DFT results

scalar-relativistic Hartree-Fock predicts that the gallium–tellurium neutral-atom pair in isolation (lowest electronic state found, spin-unrestricted) (remark: the basis may hold a barely bound electron too tightly; unlike r2SCAN's) has a net number of unpaired spins (0.4 Å apart) of 3. CCSD(T)//ωB97X-D3(BJ) predicts that the gas-phase DEA reaction SeO₂(OH)₂ + e⁻ → SeO(OH)₂ + O⁻ (remark: not checked against measurements) has a thermochemical threshold energy at 0 K of 1.19 eV. RPBE-D3//r2SCAN+rVV10 predicts that α-quartz SiO₂(0001) (9.7 geminal silanols per nm²) with adsorbed AlCl₃ (coverage 0.70 per nm², intact) (remark: the same calculation in r2SCAN+rVV10 missed its lab check) has an adsorption energy (against half a free Al2Cl6 molecule) of -0.77 eV. HSE06 ΔSCF on r2SCAN+rVV10 geometries gives a C atom (in a molecule with no bond to the surface; bonded to 3 H and C) of intact adsorbed EtOH on hydroxylated α-Al₂O₃(0001) (15.3 bridging OH/nm²) (coverage 0.73 per nm²) (remark: not checked against measurements) a core-level C 1s binding-energy shift (relative to C bonded to 3 H and C in gaseous EtOH) of -0.97 eV. r2SCAN meta-GGA gives an In atom (bonded to 6 O; 3.94 Å from the defect) at an O vacancy (charge 0; the missing O was bonded to 2 Ga and 1 Zn; nearest metals Ga at 1.6 Å, Zn at 1.6 Å, Ga at 1.7 Å, Zn at 3.1 Å and In at 3.3 Å) in amorphous InGaZnO4 (remark: not checked against measurements; a learned potential made the glass; with the core hole its sign may differ) an initial-state In 1s binding-energy shift (relative to its element's mean in the defect-free film) of -0.08 eV and an initial-state In 1s binding-energy shift (relative to the same atom without the defect) of -0.10 eV. HSE06 hybrid DFT gives a vacancy of C next to a vacancy of C in 3C-SiC (F-43m) (in its lowest form at each charge) (remark: not checked against measurements) a change in formation energy at a hydrostatic volume change of -1.5% (charge +1, Fermi level at the valence band top) of -79 meV, a change in formation energy at a hydrostatic volume change of +1.5% (charge +1, Fermi level at the valence band top) of 58 meV, a change in formation energy at -2% biaxial strain in the (001) plane in the most favourable orientation (charge +1, Fermi level at the valence band top) of -193 meV, a change in formation energy at +2% biaxial strain in the (001) plane in the most favourable orientation (charge +1, Fermi level at the valence band top) of 146 meV, a change in formation energy at -1% strain under uniaxial stress along [110] in the most favourable orientation (charge +1, Fermi level at the valence band top) of -131 meV and a change in formation energy at +1% strain under uniaxial stress along [110] in the most favourable orientation (charge +1, Fermi level at the valence band top) of -64 meV. ωB97M-V/SMD//B3LYP-D4 gives the aqueous cleavage of the Zn-O bond of Zn(OH)(H2O)2-OSn(OH)3 (a cluster model of an oxide of In, Ga, Zn or Sn, such as IGZO or ITO) by HF with H3O⁺ (3 further explicit waters, etchant at 1 mol/L, its parts already together, a path on which the metal first binds the new group) (remark: this method missed its lab check; no saddle was found, so a constrained structure stands in for it; includes the metal's uptake of water; the metal may hold too few waters; forms with a further bridge, which can be much lower, were left out) an electronic energy of the third transition state relative to the separated reactants (Zn-O breaks) of -185.4 kJ/mol. r2SCAN+rVV10 gives GaMe3 adsorbed on GaN(0001), with NH2 on three in four of the top Ga atoms and NH3 on the rest (coverage 0.95 per nm², intact) (remark: the slab has an unscreened polarization field) a shortest bond from adsorbate Ga to surface N of 2.30 Å and a largest change in Ga-C bond length on adsorption of 0.025 Å.